* MgSiO3, (100)-oriented film, ≈12-Å-thick layer with the outermost O substituted by S, indices in the ordered crystal's lattice basis: vdW-DF-C09 VBM depth below vacuum 5.91 eV
* ordered PbS0.5Te0.5(11-20) (space group R-3m, No. 166), 4.4 Å thick: r2SCAN meta-GGA mean nearest-neighbour (NN) spacing 2.795 Å, slab thickness d between the centres of the outermost atoms 2.225 Å, minimum nearest-neighbour distance 2.711 Å
* Ge15P (space group R-3m, No. 166), small pair separation: r2SCAN meta-GGA (remark: doubtful: it includes the strain energy of another functional's geometry) E_int of the pair (< 0 for attraction) -0.275 eV
* AcN (space group P63mc), (10-10) surface, 11.0 Å film: r2SCAN meta-GGA mean nearest-neighbour (NN) spacing 2.431 Å, slab thickness d between the centres of the outermost atoms 8.692 Å, minimum nearest-neighbour distance 2.287 Å